{"formula": "(211)-oriented Al14Mg13 surface", "sg": "Im-3m", "case": "Al termination above Mg2Al2", "xc": "r2SCAN", "mean tensile surface stress (τ_11 + τ_22)/2 [N/m]": 0.8}
{"formula": "tetragonal perovskite strontium stannate", "case": "vanadium substitutional on Sn", "xc": "r2SCAN with HSE06 band edges", "spectral width of the emission at T = 300 K (h⁺ capture, initial q = 0) [eV]": 0.63}
{"formula": "HgCd2Te3", "sg": "Cmc21", "case": "interstitial Te, in the growth that favours it most", "xc": "r2SCAN+rVV10 with HSE06 band edges", "formation energy (charge +2, Fermi level at VBM) [eV]": 1.00, "formation energy (charge +1, Fermi level at VBM) [eV]": 1.19, "formation energy (charge 0, Fermi level at VBM) [eV]": 1.46, "formation energy (charge -1, Fermi level at VBM) [eV]": 3.47}
{"formula": "Ba2Ir0.267Sn0.733O4", "sg": "I4/mmm", "case": "random alloy", "xc": "r2SCAN", "average volume per atom [Å3/atom]": 16.2}
{"formula": "bytízite (Cu3SbSe3)", "case": "Sb-on-Cu antisite, 4c lattice site at (0.21, 0.25, 0.05) in reduced coordinates", "xc": "HSE06", "remark": "further charges may be stable", "(0/2+) CTL above the VBM [eV]": 0.50, "(0/2+) CTL below the CBM [eV]": 0.82, "(-/0) CTL above the VBM [eV]": 1.03, "(-/0) CTL below the CBM [eV]": 0.29}
{"formula": "(10-1)-oriented O7SrV2Zn surface", "sg": "P21/c", "case": "O termination above ZnO and VO, from the bulk band edges", "xc": "r2SCAN", "VBM depth below vacuum [eV]": 7.45}
{"formula": "Pr2MoB2O9", "sg": "P-1", "case": "interstitial Mo", "xc": "r2SCAN with HSE06 band edges", "remark": "further charges may be stable", "N_unpaired (q = -1)": 1, "N_unpaired (q = -2)": 2}
{"formula": "(10-11)-oriented Ge2Nb2Ru3 surface", "sg": "R3m", "case": "half a plane of Ge termination above Nb, from the bulk band edges", "xc": "r2SCAN", "VBM depth below vacuum [eV]": 3.94}
{"formula": "(100)-oriented Au3Ba4Si20 surface", "sg": "Pm-3n", "case": "2 Si termination above 4 Si", "xc": "r2SCAN", "work function Φ [eV]": 4.60}
{"formula": "BiScS3", "sg": "P21/m", "case": "Zr on Sc's site", "xc": "HSE06", "(0/+) CTL above the VBM [eV]": 1.80, "(0/+) CTL below the CBM [eV]": 0.01}
{"formula": "Mg7NiO8", "sg": "P4/mmm", "case": "(201) surface, ending in Mg2O2 over MgNiO2, from the bulk band edges", "xc": "r2SCAN+U", "conduction band minimum below the vacuum level [eV]": 1.13}
{"formula": "2H-NbSe2", "sg": "P63/mmc", "case": "dilute Ir solute", "xc": "r2SCAN+rVV10", "remark": "it replaces Nb", "ΔH_sol at saturation [eV]": 0.16, "ΔV on adding the solute [Å³ per solute atom]": -6.8}
{"formula": "(001)-oriented Ca3Sn4Zn2 surface", "sg": "C2/m", "case": "ZnSn termination above Ca", "xc": "r2SCAN", "out-of-plane displacement of outer tin atoms (positive away from the slab centre) [Å]": 0.25, "out-of-plane displacement of outer zinc atoms (positive away from the slab centre) [Å]": -0.64}
{"formula": "BaMgO2", "sg": "P4/nmm", "case": "Li substitutional on Mg", "xc": "r2SCAN with HSE06 band edges", "remark": "further charges may be stable", "zero-phonon line for electron capture in charge state 0 [eV]": 2.98, "lattice relaxation energy for electron capture by the 0 charge state [eV]": 0.78, "average vibrational quantum for electron capture by a centre of charge 0 [meV]": 59, "lower limit of the Huang-Rhys parameter for electron capture at q = 0": 13.2, "classical electron capture barrier ΔE_b (initial charge 0) [eV]": 1.56, "luminescence peak if a centre of charge 0 captures an electron radiatively [eV]": 2.20}
{"formula": "CdCsO9P3", "sg": "Pnma", "case": "In substitutional on Cd", "xc": "r2SCAN with HSE06 band edges", "(-/+) CTL above the VBM [eV]": 5.00, "(-/+) CTL below the CBM [eV]": 1.42}
{"formula": "Ag2CdSiTe2Se2", "sg": "Fmm2", "case": "(101) surface, ending in Se over CdSi, from the bulk band edges", "xc": "HSE06", "conduction band minimum below the vacuum level [eV]": 5.40}
{"formula": "Rh2O3(II)-type alumina", "case": "Cl substitutional on O, 8d (0.15, 0.39, 0.4), at the defect's most favourable chemical potentials", "xc": "r2SCAN with HSE06 band edges", "remark": "further charges may be stable", "formation energy with the Fermi level at midgap [eV]": 3.06}
{"formula": "Ba2N3Ta", "sg": "C2/c", "case": "neutral vacancy on the N sublattice, at (0.19, 0.34, 0.37), Wyckoff 8f, μ_N at the N-rich limit", "xc": "r2SCAN", "E_f (unrelaxed) [eV]": 4.06, "total magnetic moment change ΔM [μ_B]": 1}
{"formula": "CrO4Sn", "sg": "P21/c", "xc": "r2SCAN", "minimum chromium–oxygen bond distance d_min [Å]": 1.90, "minimum tin–oxygen bond distance d_min [Å]": 2.02}
{"formula": "(100)-oriented ClO4PrS surface", "sg": "P21/c", "case": "half a plane of O termination above SO, from the bulk band edges", "xc": "r2SCAN", "remark": "4f levels left out", "VBM depth below vacuum [eV]": 8.82}
{"formula": "HfTiN2", "sg": "P4/mmm", "case": "dilute Al solute", "xc": "r2SCAN", "remark": "it replaces Ti", "ΔH_sol at saturation [eV]": 1.09, "ΔV on adding the solute [Å³ per solute atom]": -1.0}
{"formula": "(010)-oriented Ba2Cu2F12Fe surface", "sg": "P-1", "case": "half a plane of F termination above half a plane of F, half a plane of Fe, half a plane of F, half a plane of F and F", "xc": "r2SCAN", "mean tensile surface stress (τ_11 + τ_22)/2 [N/m]": 0.5}
{"formula": "C3CoN3Sr3", "sg": "P63/m", "case": "vacancy on the N sublattice, defect formation energy minimized over growth conditions", "xc": "r2SCAN with HSE06 band edges", "formation energy (charge +1, Fermi level at VBM) [eV]": 0.91, "formation energy (charge 0, Fermi level at VBM) [eV]": 1.50, "formation energy (charge -1, Fermi level at VBM) [eV]": 2.75, "formation energy (charge -2, Fermi level at VBM) [eV]": 4.39}
{"formula": "MgS2Zn", "sg": "P-4m2", "case": "Zn-on-S antisite", "xc": "r2SCAN with HSE06 band edges", "remark": "further charges may be stable", "N_unpaired (q = +4)": 0.00, "N_unpaired (q = +2)": 0.00, "N_unpaired (q = +1)": 1, "N_unpaired (q = 0)": 0.00, "N_unpaired (q = -1)": 1}